Computed values

With r2SCAN, we obtain for CaAuZn11 (C2/m) a V_zz(Au) of -2.90 ×10²¹ V/m² and an EFG asymmetry (Au) of 0.35.
With r2SCAN, we obtain for Ti₂Co₂Au intermetallic (P4/mbm, No. 127) a V_zz(Au) of 29.0 ×10²¹ V/m², an EFG asymmetry (Au) of 0.00, a magnitude of the Au quadrupole coupling constant of 384 MHz and a frequency of the uppermost Au NQR line of 192 MHz.
Calculations on ErPtSi (erbium platinum silicide) (Pnma, No. 62) with r2SCAN yield a V_zz(Pt) of 16.4 ×10²¹ V/m² and an EFG asymmetry (Pt) of 0.22.
Calculations on Au₂B₂SSe₃ (C2, No. 5) with r2SCAN yield a V_zz(Au) of 21.4 ×10²¹ V/m², an EFG asymmetry (Au) of 0.49, a magnitude of the Au quadrupole coupling constant of 283 MHz and a frequency of the uppermost Au NQR line of 147 MHz.
With r²SCAN+rVV10, we obtain for Ca₄Pt intermetallic (Cmce, No. 64) a V_zz(Pt) of 1.67 ×10²¹ V/m² and an EFG asymmetry (Pt) of 0.39.
Calculations on Pt₂Ag₇Au₂ intermetallic (C2/m, No. 12) with r2SCAN yield a V_zz(Pt) of 3.18 ×10²¹ V/m², an EFG asymmetry (Pt) of 0.24, a V_zz(Au) of -9.41 ×10²¹ V/m², an EFG asymmetry (Au) of 0.46, a magnitude of the Au quadrupole coupling constant of 124 MHz and a frequency of the uppermost Au NQR line of 64.3 MHz.
With r2SCAN, we obtain for Y3RhPt2Zn2Sn (Amm2) a V_zz(Pt) of 31.7 ×10²¹ V/m² and an EFG asymmetry (Pt) of 0.49.
Calculations on PdPt2AgB (P4/mmm) with r2SCAN yield a V_zz(Pd) of 2.19 ×10²¹ V/m², a magnitude of the Pd quadrupole coupling constant of 35.0 MHz, a frequency of the uppermost Pd NQR line of 10.5 MHz, a V_zz(Pt) of -11.1 ×10²¹ V/m² and an EFG asymmetry (Pt) of 0.17.
With r²SCAN+rVV10, we obtain for BaCa₃Pt intermetallic (I4mm, No. 107) a V_zz(Pt) of 8.18 ×10²¹ V/m² and an EFG asymmetry (Pt) of 0.00.
Calculations on La₆PdAu₂C (lanthanum palladium gold carbide) (P2₁/c, No. 14) with r2SCAN yield a V_zz(Au) of 15.8 ×10²¹ V/m² and an EFG asymmetry (Au) of 0.94.
With r2SCAN, we obtain for LaAgAu intermetallic (Pmma, No. 51) a V_zz(Au) of 33.7 ×10²¹ V/m², an EFG asymmetry (Au) of 0.04, a magnitude of the Au quadrupole coupling constant of 445 MHz and a frequency of the uppermost Au NQR line of 223 MHz.
Calculations on Pd₂PtZn₉ intermetallic (P1̄, No. 2) with r2SCAN yield a V_zz(Pt) of -8.85 ×10²¹ V/m² and an EFG asymmetry (Pt) of 0.88.
With r2SCAN, we obtain for Ba₅MgAu₂ intermetallic (I4/mcm, No. 140) a V_zz(Mg) of -0.57 ×10²¹ V/m², a magnitude of the Mg quadrupole coupling constant of 2.74 MHz, a frequency of the uppermost Mg NQR line of 0.821 MHz, a V_zz(Au) of 6.63 ×10²¹ V/m², an EFG asymmetry (Au) of 0.17 and a magnitude of the Au quadrupole coupling constant of 87.6 MHz.
With r2SCAN, we obtain for Sr₂PtSn₃ intermetallic (Fmmm, No. 69) a V_zz(Pt) of 21.6 ×10²¹ V/m² and an EFG asymmetry (Pt) of 0.07.
With r²SCAN+rVV10, we obtain for C₅H₆Cl₂HgI₂N₂ (P1̄, No. 2) a V_zz(Hg) of -53.9 ×10²¹ V/m², an EFG asymmetry (Hg) of 0.93, a magnitude of the Hg quadrupole coupling constant of 504 MHz and a frequency of the uppermost Hg NQR line of 286 MHz.
With r²SCAN+rVV10, we obtain for Ag₂GeHgSe₄ (I4̄2m, No. 121) a V_zz(Hg) of 13.4 ×10²¹ V/m², an EFG asymmetry (Hg) of 0.00, a magnitude of the Hg quadrupole coupling constant of 125 MHz and a frequency of the uppermost Hg NQR line of 62.6 MHz.
Calculations on K2NiBr2Cl2 (Fmmm) with r²SCAN+U+rVV10 yield a V_zz(K) of 0.46 ×10²¹ V/m², an EFG asymmetry (K) of 0.24, a magnitude of the K quadrupole coupling constant of 0.667 MHz, a frequency of the uppermost K NQR line of 0.336 MHz, a V_zz(Ni) of 20.5 ×10²¹ V/m² and an EFG asymmetry (Ni) of 0.15.
With r2SCAN, we obtain for LaPtAlGe₂ (lanthanum platinum aluminum germanide) (I4mm, No. 107) a V_zz(Pt) of -6.25 ×10²¹ V/m² and an EFG asymmetry (Pt) of 0.00.
With r2SCAN, we obtain for Sc3PtAl3Ge2 (P-62m) a V_zz(Pt) of -3.24 ×10²¹ V/m² and an EFG asymmetry (Pt) of 0.00.
Calculations on Ba8Ag2AuN (P2/m) with r2SCAN yield a V_zz(N) of -0.76 ×10²¹ V/m², an EFG asymmetry (N) of 0.29, a magnitude of the N quadrupole coupling constant of 0.376 MHz and a frequency of the uppermost N NQR line of 0.309 MHz.
With r2SCAN, we obtain for Ba₃Sr₂InAl₅ intermetallic (P6̄m2, No. 187) a V_zz(In) of -5.20 ×10²¹ V/m² and an EFG asymmetry (In) of 0.00.
Calculations on Ti₃Co₂Pt intermetallic (P4/mmm, No. 123) with r2SCAN yield a V_zz(Pt) of -18.6 ×10²¹ V/m² and an EFG asymmetry (Pt) of 0.00.
With r2SCAN, we obtain for Mg₆IrPd₂ intermetallic (P3̄m1, No. 164) a V_zz(Ir) of 1.82 ×10²¹ V/m², an EFG asymmetry (Ir) of 0.00, a magnitude of the Ir quadrupole coupling constant of 35.9 MHz and a frequency of the uppermost Ir NQR line of 18.0 MHz.
With r2SCAN, we obtain for Ca₅Pt₂Bi intermetallic (I4/mcm, No. 140) a V_zz(Pt) of -15.1 ×10²¹ V/m² and an EFG asymmetry (Pt) of 0.59.